DFT results

CaCeAc2P4 in P2/m
functional: r2SCAN+rVV10
b-axis electron effective mass: 0.38 m_e
m$_{e}$* along [101]: 0.42 m_e
m$_{e}$* along [10−1]: 2.4 m_e